Simulation summary

## clean Si(111)-(2×2) with adatoms, reaction GeH3Cl(g) → GeH3* + Cl* (dissociative adsorption; GeH3 goes to the Si rest atom and Cl to the Si adatom) at an adatom and the nearest rest atom (bare Si and bare Si), A = 1.54 nm² per surface cell
rev-vdW-DF2//r2SCAN+rVV10 results
remark: not checked against measurements
adsorption energy before reaction (negative if bound): -0.34 eV
energy of reaction, from isolated reactants to product: -2.29 eV